First-principles data

| Compound | Space group | System | Theory | Remark | Result |
|---|---|---|---|---|---|
| FLiN8Si4Sr4 | P4nc | - | r2SCAN meta-GGA | - | largest thickness-shear coupling k² 0.1 %; max. e31,f (clamped film) 0.05 C/m2; maximum energy harvesting figure of merit 0.02 GPa |
| MnO8Pd2Zn2 | C2/m | at 300 K | r2SCAN meta-GGA | - | frequency at 50% cumulative lattice thermal conductivity 60 cm-1; frequency at 90% cumulative lattice thermal conductivity 153 cm-1 |
| SrTe2 | I4/mcm | - | r²SCAN+rVV10 | - | one-dimensional rms displacement of Sr atoms at 0 K 0.046 Å; one-dimensional rms displacement of Te atoms at 0 K 0.042 Å |
| BeHgTe2 | I-42d | - | r2SCAN meta-GGA | signs depend on the cell's orientation | nonlinear optical coefficient d14 94.3 pm/V |
| gamma-CuMoO4 | P-1 | at 600 K | r2SCAN meta-GGA | - | frequency at 50% cumulative lattice thermal conductivity 51 cm-1; frequency at 90% cumulative lattice thermal conductivity 283 cm-1 |
| D022 Ni3Ta | I4/mmm | - | r2SCAN meta-GGA | without LO-TO splitting | highest phonon wavenumber at q = 0 (without LO–TO splitting) 254 cm-1 |
| tungsten trioxide (WO3) | P2_12_12_1 | - | r2SCAN meta-GGA | - | electron–LO-phonon coupling constant αe 1.94; polaron binding energy for electrons 165 meV; electron-polaron mass m_pol 1.2 m0; average ħω_LO 84 meV |
| CrO3V | R-3 | - | r²SCAN+U | - | constant-volume specific heat (Cv, 298 K) 0.599 J/g·K |
| wurtzite cadmium sulfide | - | electron carriers | PBEsol on HSE06 bands | - | phonon cutoff energy 37 meV |
| tetragonal indium sulfide | - | electron carriers | r²SCAN with spin–orbit coupling | - | Seebeck coefficient α for a doping density of 1e+18/cm³ at 900 K -431 μV/K; Seebeck coefficient α for a doping density of 1e+19/cm³ at 900 K -240 μV/K; Seebeck coefficient α for a doping density of 1e+20/cm³ at 900 K -92 μV/K |
| Cs2O8Pt3 | C2/m | - | r2SCAN meta-GGA | may be too low, without LO-TO splitting | maximum phonon frequency 632 cm-1 |
| AgHgO4V | C2 | holes in the valence band | HSE06 with spin–orbit coupling | - | maximum PF/τ at room temperature 12 ×10¹⁰ W/(m K² s); maximum PF/τ at 600 K 23 ×10¹⁰ W/(m K² s); maximum PF/τ at 900 K 29 ×10¹⁰ W/(m K² s) |